PBEsol ΔSCF on r2SCAN+rVV10 geometries gives a surface Ru atom (bonded to 9 Ru, and to O of the adsorbate; 0.1 Å above the adsorbate-free surface's top heavy atom; one of 5 alike) beside reacted O3 (split into 3 × O (on Ru)) on clean Ru(0001) (adsorbed at an areal density of 0.99/nm²) (remark: other products may be lower) a Ru 3d5/2 core-level binding energy (CLBE, Fermi-level reference, aligned to one measured peak) of 279.96 eV and a Ru 3d5/2 CLS relative to the substrate component of -0.03 eV.
RPBE ΔSCF on r2SCAN+rVV10 geometries gives a surface Ru atom (bonded to 6 Al and 4 Ru, and to F of the adsorbate; 0.1 Å above the adsorbate-free surface's top heavy atom; one of 3 alike) beside reacted WF6 (split into F4W (on Al and Ru) and 2 × F (on Al and Ru)) on RuAl(110) (clean surface) (adsorbed at an areal density of 1.00/nm²) (remark: its lab check passed, but had no case like this; its calibration, in a metal, may not carry over; other products may be lower) a Ru 3d5/2 core-level binding energy (CLBE, Fermi-level reference, aligned to one measured peak) of 278.65 eV.